Calculated properties

Calculations on TaNb5Mo6 in Immm, #71 (+1.5% biaxial strain in the (100) plane) with r2SCAN yield an average volume per atom of 16.9 A^3/atom.